At the r²SCAN level, ordered ZrPd2Ga0.5Al0.5 in P-3m1 shows a bulk modulus of 159 GPa. According to r²SCAN shifted to the HSE06 gap, Sr(HF2)2 in Fddd has a refractive index at 589 nm (along a) of 1.41, a refractive index at 589 nm (along b) of 1.39 and a refractive index at 589 nm (along c) of 1.36. According to r²SCAN+rVV10, FrS3 in P-1 has an electrons per atom (filled shells, S 3p) of 4.3 and a band centre from the valence band top (filled shells, S 3p) of -3.44 eV. According to r²SCAN+rVV10, Sc3AsTe3 in P63/m has a colour CIELAB (L*) of 68, a colour CIELAB (a*) of -4, a colour CIELAB (b*) of 1 and a colour CIELAB (C*) of 4.